With GGA-PBEsol, we obtain for rhombohedral InAl₄As₄Sb in R3m an orientationally averaged effective hole mass (harmonic average) of 0.219 m_e, a Hill shear modulus of 33.81 GPa, an aggregate Young's modulus Y (VRH) of 86.19 GPa, an elastic stiffness constant C11 of 114.6 GPa and an elastic stiffness constant C12 of 40.62 GPa. Calculations on monoclinic ZrHf₂Se₃S₃ in Cm with MN12-SX yield an orientationally averaged effective hole mass (harmonic average) of 0.668 m_e.